According to r2SCAN+rVV10, a Hf atom (in BCl2H5HfN3; bonded to 3 N, and to 4 N of the surface) of the adsorbed product of the step Hf-N-H* + BCl3 → Hf-N-BCl2* + HCl (earlier: HfCl4 binds at N-H and loses Cl as HCl, then NH3 replaces the grafted group's Cl with NH2, releasing HCl (three times)) on NH2- and NH-covered beta-phase Si3N4(0001) (6.0 and 6.0 per nm², respectively) (at a coverage of 0.67/nm²) (remark: the product may have lower forms) has a smallest bond length d(Hf–N) of 2.02 angstrom, a distance from Hf to its farthest bonded N neighbor of 2.35 angstrom, a shortest adsorbate–surface Hf–N distance of 2.16 angstrom, a d_max(Hf–N) to the surface of 2.61 angstrom and a height above the topmost non-hydrogen atom of the adsorbate-free surface of 0.6 angstrom.